At the rev-vdW-DF2//r²SCAN+rVV10 level, tricarbonyl(trimethylenemethane)ruthenium adsorbed on a full inhibitor layer of aniline (bound by aniline → C6H6N* + ½ H2; 2.7 per nm²) on bare W(110) slab (1.48 nm² cell) (remark: not checked against measurements) shows an adsorption energy of the intact molecule, negative when bound of -0.61 eV.